{"compound": "alpha-GeSe", "system": "Si_{Se} defect", "method": "DD-RSH-CAM", "d_NN(Si–Se) at q = +2 [Å]": 2.38, "displacement of Si from the lattice site in charge state +2 [Å]": 1.12}